Calculated properties

| Crystal | Symmetry | System | Functional | Remark | Result |
|---|---|---|---|---|---|
| AlB2-type ScB2 | - | - | r2SCAN+D3(BJ)+SOC | - | D(E) averaged from about 0.4 eV below to about 0.4 eV above E_F 0.275 states/eV per atom |
| Y2RhSi2 | No. 127 | (100) facet, 9.7 Å thick film | r²SCAN | - | average nearest-neighbor distance ⟨d_NN⟩ 2.673 angstrom; z_max − z_min of the slab's atomic positions 8.748 angstrom; shortest interatomic distance 2.460 angstrom |
| SnSb2Te4 | R-3m | V substituting for Sb, 1 in 8 | HSE | doubtful: it includes the strain energy of another functional's geometry | ΔE_sub -1.46 eV |
| SrAuAs | No. 187 | - | r2SCAN+SOC | - | calculated energy gap 0.00 eV |
| Cd8Zn2SeS7Te2 | C2 | - | Stillinger-Weber (force field) | - | bulk modulus B 61 GPa |
| Ba3IrO6 | C2/m | (010) surface, 6.0 Å film | GGA-PBEsol | not the ground state | largest local spin magnetic moment μ_spin 1.145 Bohr magnetons |
| Ta4VMo | No. 123 | (101) facet, 12.1 Å thick film | GGA-PBEsol | - | D(E) averaged from about 0.2 eV below to about 0.2 eV above E_F 1.111 states/eV per atom |
| TaW2Mo2 | No. 166 | - | GGA-PBEsol | - | V/N 15.9 Å3/atom |
| WC-type ZrTe | - | substitutional silver impurity at the zirconium site, on 1 of 18 sublattice sites | r²SCAN | - | a 3.822 angstrom; unit-cell edge length c 3.869 angstrom; doped-site bond distance d_avg, averaged over the 6 nearest neighbours 2.978 angstrom; relative change in volume per atom 0.880 % |
| MgCdZn2O4 | No. 10 | substitutional aluminum impurity at the cadmium site, on 1 of 4 sublattice sites | HSE | - | calculated widest band gap in the vicinity of the Fermi level 2.123 eV; calculated ε(lowest unoccupied) − ε(highest occupied) 0.000 eV |
| Ti2PBi | No. 194 | substitutional tellurium impurity at the phosphorus site, on 1 of 8 sublattice sites | HSE | - | D(E) averaged from about 0.4 eV below to about 0.4 eV above E_F 0.346 states/eV per atom |
| ScV2 | No. 139 | - | GGA-PBEsol | - | C13 72.24 GPa; C33 196.6 GPa; C44 46.85 GPa; Poisson's ratio from the Hill-averaged bulk and shear moduli 0.296; polycrystalline longitudinal sound velocity 6.114 km/s; S-wave velocity of the polycrystalline material 3.293 km/s |
| In3Ga2AlAs6 | Pm | neutral In vacancy (site 1 of 3), 24-atom cell, from the pure elements | rev-vdW-DF2 | doubtful: it includes the strain energy of another functional's geometry | E_f 2.27 eV |
| Sc5FeZn4 | No. 123 | - | GGA-PBEsol | - | bulk modulus B 91 GPa |
| Pt3AgAu | No. 8 | - | GGA-PBEsol | - | V/N 15.6 Å3/atom |
| La2Ir4AlSn3 | No. 115 | - | r²SCAN | - | D(E) averaged from about 0.4 eV below to about 0.4 eV above E_F 0.581 states/eV per atom |